DFT results

## B2NP, (11-20) film, about 7 Å thick (on the ordered crystal's own axes), with Sb for the outermost P
LDA results
calculated lowest direct band-gap energy E_dir: 0.729 eV

## ordered In0.25Ga0.75Sb [#38]
r2SCAN results
remark: doubtful: it includes the strain energy of another functional's geometry
formation energy per atom: -0.2 eV atom⁻¹

## Mo2SSe2Te [P3m1], under +1.5% of biaxial strain in the (0001) plane
PBE+D3(BJ) results
lattice parameter along the a axis: 3.348 angstrom
c-axis lattice parameter: 12.71 angstrom

## ordered Al0.75Ga0.25H3 [#166]
AM05 results
max. Γ phonon freq. (computed cell): 1828 1/cm
mixing energy relative to AlH3 and GaH3 in the Fd-3m structure: 7.411 meV/atom